Computed values

Formula & Case & Functional & Remark & Kinetic energy of the scattered Xe [eV] & Reflected Xe energy as a percentage of its incident energy [%] & Angle of reflection θ$_{r}$ of Xe relative to the normal [°] & Scattering angle θ of reflected xenon (from the direction of incidence) [°] \\
\hline
bare Pt(111) & one impact of a neutral 14.3 eV Xe atom, incident at 45° from the normal, on a line that passes 1.40 Å from Pt at the top and 1.12 Å from Pt at the top, slab at 0 K & r²SCAN molecular dynamics & not checked against measurements; one trajectory, not a mean & 6.98 & 48.8 & 46 & 89 \\